DFT results

According to r2SCAN+rVV10, a free-standing (111) film of 10 cation layers cut from monoclinic (P21/c) Hf0.5Zr0.5O2 (Hf and Zr in alternate planes, bare) (remark: not checked against measurements) has a surface stress component parallel to the 7.29 Å lattice vector (positive = tensile) of 4.65 N/m, a transverse surface stress (90° to the 7.29 Å cell axis, tensile > 0) of 1.92 N/m and a magnitude of the surface shear stress along the 7.29 Å cell edge of 1.41 N/m.